Simulation summary

When Ag2Cr2TiSe6(10-10) surface in #162 (10.8 Å film) is calculated with PET-OMat-S (machine-learned potential), the surface energy σ is 0.40 J m-2. When an Ag substitutional on Zn in Rb4CdZnSn2 in #12 (1 in 4) is calculated with DFT-LDA (remark: doubtful: it includes the strain energy of another functional's geometry), the energy of substitution is 0.39 eV. We ran r2SCAN+SOC on MoPtPd(1 1 0) surface in #44 (11.2 Å film) and found that its average DOS within approximately ±0.2 eV of the Fermi level is 0.829 states/eV per atom. We ran r2SCAN+rVV10+SOC on Hf2PdAu3(1 1 0) surface in #99 (7.4 Å film) and found that its average DOS within approximately ±0.2 eV of the Fermi level is 0.512 states/eV per atom. We ran DFT (PBEsol) on hexagonal Ta2N(10-11) surface in #162 (6.7 Å film) and found that its vacuum work function is 3.68 eV. When Ba3SrTa2O9 in #176 is calculated with HSE06 hybrid DFT, the calculated largest energy gap near the Fermi level is 5.359 eV and the calculated energy gap between occupied and unoccupied states is 5.359 eV. We ran optB88-vdW on a neutral Ge-on-Si antisite (site 1 of 4) in Sn3Si4Ge7 in Imm2 (28-atom cell, from the pure elements) (remark: doubtful: it includes the strain energy of another functional's geometry) and found that its ΔEf is -0.05 eV. When MgZn2N2 in #164 is calculated with r2SCAN meta-GGA, the volume is 10.9 Å3/atom.